Simulation summary

[r2SCAN + spin-orbit coupling] RbAgPbCl6 in P312: spin splitting of the valence band = 22 meV, k-linear spin-splitting coefficient of the valence band = 0.13 eV Å, magnitude of the conduction-band spin splitting = 0.00 meV
[r2SCAN + spin-orbit coupling] Ba(BrO3)2 in C2/c: spin splitting of the valence band = 0.00 meV, k-linear spin-splitting coefficient of the valence band = 0.00 eV Å, magnitude of the conduction-band spin splitting = 0.00 meV, spin-splitting coefficient αCB = 0.00 eV Å
[r2SCAN + spin-orbit coupling] Cs(C2HO4)(C2H2O4)·2H2O in P-1: spin splitting of the valence band = 0.00 meV, k-linear spin-splitting coefficient of the valence band = 0.00 eV Å, magnitude of the conduction-band spin splitting = 0.00 meV, spin-splitting coefficient αCB = 0.00 eV Å
[r2SCAN + spin-orbit coupling] Ba8AuP5 in I-4: spin splitting of the valence band = 18 meV, magnitude of the conduction-band spin splitting = 90 meV